First-principles data

We ran HSE06+D3 on Tl2PdSe2 [Pbam] and found that its net magnetic moment μ is 0.0 μB/atom.
We ran r²SCAN on TiCoGa5 [P4/nmm] (remark: the magnetic order is undecided) and found that its net magnetic moment μ is 0.0 μB/atom.
When Ba2Pd2H [Amm2] is calculated with r²SCAN, the net magnetic moment μ is 0.0 μB/atom.
When DyNiSb2 [P4/nmm] is calculated with r²SCAN (remark: 4f moments left out), the net magnetic moment μ is 0.0 μB/atom.
When Ca2Pd2H [I4/mmm] is calculated with r²SCAN, the net magnetic moment μ is 0.0 μB/atom.
We ran r²SCAN on PrFe4P12 [Im-3] (remark: 4f moments left out) and found that its net magnetic moment μ is 0.0 μB/atom.
We ran r²SCAN on ZrCuAu [I4mm] (remark: the magnetic order is undecided) and found that its net magnetic moment μ is 0.1 μB/atom.
We ran r²SCAN on CaIr2Si2 [I4/mmm] and found that its net magnetic moment μ is 0.0 μB/atom.
We ran BEEF-vdW on CaTbAl4 [P-3m1] (remark: 4f moments left out) and found that its net magnetic moment μ is 0.0 μB/atom.
We ran r²SCAN on CaMgSi2O6 [P-1] and found that its net magnetic moment μ is 0.0 μB/atom.
When ordered Ba0.5Ca0.5O [P6_3mc] is calculated with r²SCAN, the net magnetic moment μ is 0.0 μB/atom.
When K3GaV2O8 [P-3m1] is calculated with r²SCAN, the net magnetic moment μ is 0.0 μB/atom.
We ran r²SCAN on AcOBr [P4/nmm] and found that its net magnetic moment μ is 0.0 μB/atom.
When orthorhombic perovskite NaPaO3 is calculated with r²SCAN, the net magnetic moment μ is 0.0 μB/atom.
When K2C2 [Immm] is calculated with r2SCAN+rVV10, the net magnetic moment μ is 0.0 μB/atom.
When tetragonal SnP is calculated with r2SCAN+rVV10, the net magnetic moment μ is 0.0 μB/atom.
When BaPd4Cd [Cmmm] is calculated with r²SCAN, the net magnetic moment μ is 0.0 μB/atom.
When Ru2FeSn [Fm-3m] is calculated with r²SCAN, the net magnetic moment μ is 1.1 μB/atom. Measurements on it find a saturation moment per atom of 0.825 μB (Heusler, 77 K, in a field of 7 kOe).
We ran r²SCAN on Tl2SiF6 [Fm-3m] and found that its net magnetic moment μ is 0.0 μB/atom.
When Cs2Li3YO4 [Ibam] is calculated with GGA-PBE, the net magnetic moment μ is 0.0 μB/atom.
When Ca2Th3 [P-3m1] is calculated with r2SCAN+rVV10 (remark: the magnetic order is undecided), the net magnetic moment μ is 0.1 μB/atom.
When CoSn17Se35Br [Cm] is calculated with r2SCAN+rVV10, the net magnetic moment μ is 0.0 μB/atom.
We ran r²SCAN on LaRuGe [P4/nmm] and found that its net magnetic moment μ is 0.0 μB/atom.
When chalcopyrite CaGeN2 is calculated with r²SCAN, the net magnetic moment μ is 0.0 μB/atom.
When Pd5CdSe [P4/mmm] is calculated with r²SCAN, the net magnetic moment μ is 0.0 μB/atom.
We ran r²SCAN on Y2Bi4O9 [C222] and found that its net magnetic moment μ is 0.0 μB/atom.
We ran r2SCAN+rVV10 on RaAuAs [Cmcm] and found that its net magnetic moment μ is 0.0 μB/atom.
When CsZrSnF7 [P-1] is calculated with r²SCAN, the net magnetic moment μ is 0.0 μB/atom.
We ran r2SCAN+D4 on 1T-HfS2 [P-3m1] and found that its net magnetic moment μ is 0.0 μB/atom.
We ran BEEF-vdW on ordered Cs0.5Rb0.5F [P4/mmm] and found that its net magnetic moment μ is 0.0 μB/atom.
When YOBr [P4/nmm] is calculated with r2SCAN+D4, the net magnetic moment μ is 0.0 μB/atom.
We ran r²SCAN on Zr2Ga3Sb [Pmma] and found that its net magnetic moment μ is 0.0 μB/atom.